Computed values

formula	method	result
10-micron zincblende BN film with a doping level of 2 x 10^15 cm^-3	PBE bands corrected to HSE06 with PBE electron-phonon scattering, in energy-diffusion and device equations	VBD 3570 V
0.7 µm of Ga2AsP, doped to 5e15 cm⁻³	diode avalanche simulation with ionisation coefficients from HSE06-matched PBE bands and PBE phonons	VBD 32.0 V
6-micron 4H-C film with a doping level of 5E16/cm³	VASP (PBE)	VBD 653 V; e⁻ drift velocity at breakdown 1.33 10⁷ cm/s; hole ionisation threshold energy 6.53 eV
1.4 µm of AlInAs2, doped to 3e16 cm⁻³	VASP (mBJ)	VBD 44.3 V; base-10 logarithm of the tunnel current density at breakdown -12.8 A/cm²; electron impact ionization threshold 3.06 eV; e⁻ drift velocity at breakdown 0.478 10⁷ cm/s
1.6-µm-thick GaP layer doped at 1 × 10¹⁵ cm⁻³	diode avalanche simulation with ionisation coefficients from HSE06-matched PBE bands and PBE phonons	VBD 73.3 V
2H-SiC with a thickness of 10 µm and a doping density of 5 × 10¹⁶ cm⁻³	VASP (PBE)	VBD 223 V; E(αn = 10⁴ cm⁻¹) 1.77 MV/cm; e⁻ drift velocity at breakdown 1.10 10⁷ cm/s; hole ionisation threshold energy 3.66 eV
2H-AlGa₃N₄ with a thickness of 10 µm and a doping density of 6 × 10¹⁶ cm⁻³	VASP (PBE)	VBD 446 V; E_max at breakdown 3.29 MV/cm; base-10 logarithm of the tunnel current density at breakdown -1.01 A/cm²; E(αn = 10⁴ cm⁻¹) 3.73 MV/cm
5 µm thick 3C-BP layer with a doping concentration of 1 × 10¹⁷ cm⁻³	VASP (PBE)	VBD 34.0 V; E_max at breakdown 1.15 MV/cm; E(αn = 10⁴ cm⁻¹) 0.759 MV/cm; e⁻ drift velocity at breakdown 1.28 10⁷ cm/s